{"formula": "Y5Cu2Al", "sg": "No. 140", "xc": "r²SCAN", "(ρλ)_max (worst transport axis) [×10⁻¹⁶ Ω m²]": 21.6, "degree of spin polarization of the current [%]": 1}
{"formula": "Y4AuTeS2", "sg": "No. 10", "xc": "r²SCAN", "second-order elastic constant C11 [GPa]": 116, "second-order elastic constant C12 [GPa]": 39.7, "second-order elastic constant C13 [GPa]": 67.7, "second-order elastic constant C22 [GPa]": 131, "second-order elastic constant C23 [GPa]": 64.3, "second-order elastic constant C33 [GPa]": 112}
{"formula": "C14H11Br2N", "sg": "No. 4", "xc": "r2SCAN+rVV10", "ΔHf [eV atom⁻¹]": -0.01}
{"formula": "Ti3IrO", "sg": "No. 63", "xc": "r²SCAN", "reflectance at a wavelength of 450 nm [%]": 48, "reflectance at a wavelength of 550 nm [%]": 52, "reflectance at a wavelength of 633 nm [%]": 54, "reflectance at a wavelength of 650 nm [%]": 54}